Compound & Space group & Method & Remark & Bulk-to-shear modulus ratio & Longitudinal speed of sound [km/s] & Transverse sound velocity [km/s] & Average sound speed v$_{avg}$ [km/s] & Debye temperature (Θ$_D$) [K] & Minimum lattice thermal conductivity κ$_{min}$ [W m⁻¹ K⁻¹] \\
\hline
GaSc$_4$SiC$_2$ & P$\bar{6}$m2 & r2SCAN & metallic, and in good metals electrons carry most of the heat & 1.49 & 7.18 & 4.27 & 4.73 & 550 & 1.3 \\